We ran GGA-PBEsol on ScAlO$_{3}$ perovskite and found that its relative energy vs. the R3 polymorph is -74.56 meV/atom.